- amorphous In-Ga-Zn oxide (In:Ga:Zn = 10:1:1), O atom (bonded to 4 In at 2.13 to 2.24 Å), defect-free, quenched sample 5: r2SCAN (remark: such values missed their lab check; a learned potential made the glass) electric quadrupole coupling constant C_Q of the O-17 nucleus -2.24 MHz, η_Q 0.75
- gaseous LaH3, name: lanthanum trihydride: binary-encounter-Bethe (BEB) theory on G0W0 levels//ωB97X-D3(BJ) (remark: not checked against measurements) σ_ion (total, electron impact, 10 eV) 0.593 Å², σ_ion (total, electron impact, 12 eV) 2.08 Å², σ_ion (total, electron impact, 15 eV) 3.91 Å², σ_ion (total, electron impact, 20 eV) 5.90 Å², σ_ion (total, electron impact, 30 eV) 7.73 Å², σ_ion (total, electron impact, 50 eV) 8.69 Å²